Computed values

Crystal, Space group, System, Method, Remark, Result
w-BN, -, "(11-20) slab, 12.8 Å thick", PET-OMAD-S (machine-learned potential), -, specific surface energy 2.49 J/m^2
Li4GeS3O, Cmc21, "germanium-site gallium (GaGe), on 1 of 4 sublattice sites", r2SCAN+rVV10, doubtful, total spin magnetic moment of the cell 0.333 μ_B; highest spin moment of any atom 0.042 μ_B
SnGe2Te3, Cm, "(010) slab, 8.6 Å thick", r²SCAN, -, ionization potential (IP) 4.87 eV
GeSi2N4, Cc, "silicon-site boron (BSi) (site 2 of 2), doped with 12.5% boron", GGA-PBEsol, -, total spin magnetic moment of the cell 0.998 μ_B; highest spin moment of any atom 0.059 μ_B
MoWO4Br4, Pm, "two-dimensional (2D) nanosheet, 2-layer", rev-vdW-DF2, -, cleaving energy 0.11 J/m^2
CsLuS2, P63/mmc, "(11-20) surface, 7.9 Å film", GGA-PBEsol, -, average nearest-neighbor distance 2.749 Å; distance between the top and bottom atomic planes of the slab 7.112 Å; shortest interatomic distance d_min 2.504 Å
AlInCu, Amm2, "indium-site mercury (HgIn) (next to 9 Al, 4 Cu and 2 In), doped with 25% mercury", GGA-PBE, -, a 9.080 Å; lattice parameter b 5.158 Å; c-axis lattice parameter 9.007 Å; mean dopant–neighbour distance over the 15 closest atoms 3.087 Å; relative change in mean atomic volume -0.017 %
ordered CdSe0.5Te0.5, R3m, "(11-20) slab, 11.1 Å thick", GGA-PBEsol, -, ionization potential (IP) 5.40 eV
Ni3CoH4, Pm-3m, -, vdW-DF-cx, doubtful: it includes the strain energy of another functional's geometry, mixing enthalpy with respect to Fm-3m NiH and Fm-3m CoH 28.79 meV per atom
MoNbS4, P-6m2, "molybdenum-site iron (FeMo), on 1 of 4 sublattice sites", PBE+D3(BJ), -, a 3.222 Å; c-axis lattice parameter 11.81 Å; mean dopant–neighbour distance over the 6 closest atoms 2.318 Å; relative change in mean atomic volume -1.169 %
AlCu3Ag4, Pmm2, -, GGA-PBEsol, -, formation energy 0.00 eV per atom
MoB4, Immm, -, PW91, -, density of states N(E) averaged over approximately E_F ± 0.2 eV 0.084 states/eV per atom
TaWSe2Te2, P3m1, "neutral Te interstitial, 24-atom cell", SCAN, "doubtful: the cells may differ in a second way, such as a distortion that only some of them made, so their differences needn't come from the stated change", density of states N(E) averaged over approximately E_F ± 0.4 eV 0.166 states/eV per atom
GaSc5ZrTe2, Amm2, -, r²SCAN, -, density of states N(E) averaged over approximately E_F ± 0.4 eV 0.814 states/eV per atom; mixing enthalpy with respect to P-62m Sc6GaTe2 and P-62m Zr6GaTe2 -17.31 meV per atom
CdTe, -, "(110) slab, 7.0 Å thick", GGA-PBE, -, specific surface energy 0.23 J/m^2
Ti5SiN8, I-4, "titanium-site gallium (GaTi) (site 1 of 2), on 1 of 10 sublattice sites", r²SCAN, -, total spin magnetic moment of the cell 0.983 μ_B; highest spin moment of any atom 0.069 μ_B